Calculated properties

Formula	System	Theory	Remark	log10 of the net rate per site in s⁻¹ at 150 °C, for this reaction in the absence of competing ones	log10 of the net rate per site in s⁻¹ at 250 °C, for this reaction in the absence of competing ones	log10 of the net rate per site in s⁻¹ at 350 °C, for this reaction in the absence of competing ones	log10 of the net rate per site in s⁻¹ at 450 °C, for this reaction in the absence of competing ones
model SiOCH: methylated a-SiO2, 2.8 Si-CH3 nm⁻², 1.4 OH nm⁻²	reaction O-H* + Ru(EtCp)(dmpd) → O-Ru(dmpd)* + EtCpH (Ru(EtCp)(dmpd) = (2,4-dimethylpentadienyl)(ethylcyclopentadienyl)ruthenium), 1.45 nm² supercell, gas pressure 10 Pa	transition-state theory on r²SCAN+rVV10	this method missed its lab check on sticking probabilities; one patch of a glass that a learned potential made; the product can fall back, so it assumes a further step that takes 1 s; the slab may have a lower form; with estimated vibrations	-17.4	-16.8	-14.6	-12.6